Ni4Ga3Si (R3) | r2SCAN | volume 12 Å³/atom
Sm2(SeO3)3 (samarium(III) selenite) (P-1) | r2SCAN | density 5.34 g/cm³ | energy above competing phases -30 meV/atom
ZnIn2SnO6 (R3) | r2SCAN, with faces that a learned potential relaxed and DFT didn't | formation energy of a 5 nm particle, from slabs that a learned potential relaxed and DFT didn't -1.626 eV per atom
Zr2TiN (P63/mmc), face: (0 0 1) | r2SCAN | surface energy of the lowest termination of (001) 1.77 J/m² | work function of the lowest termination of (001) 4.20 eV
tetragonal spinel manganese orthotitanate | HSE06 | theoretical band gap 2.9 eV
Ga8SnGeSb4Te2 (P-42m) | r2SCAN | electronic permittivity by r2SCAN 15.17
Tm2GeTe (R-3m), (10-14) surface | RPBE (remark: on (10−14), next to Ge and Tm) | barrier to splitting gaseous N2 in RPBE 1.77 eV | energy of N2's fragments side by side in RPBE -1.02 eV
Pt3P2S8 (P-3m1), (0001) surface | r2SCAN | surface energy 0.1 J/m2
Mg2Ir5SiB2 (P4/mbm) | r2SCAN | density 13.95 g/cm³ | energy above competing phases -87 meV/atom | cohesive energy 6.26 eV/atom | states at Fermi level 0.12 per eV per atom
Cu16Mg8RhGe7Te32 (I-42m) | r2SCAN+rVV10 | formation energy -0.3 eV/atom
rock-salt NbC (Fm-3m) | r2SCAN | elongation of the equilibrium shape 1 | flatness of the equilibrium shape 1 | share of the equilibrium shape on its main form of face 100 % | mean surface energy of the equilibrium shape 1.54 J/m² | formation energy of a 5 nm particle -0.475 eV per atom; vs measured: mean surface energy = 2.35 J/m²
La5ThTaO12 (P1), no spin | r2SCAN | density 7.12 g/cm³ | cohesive energy 7.29 eV/atom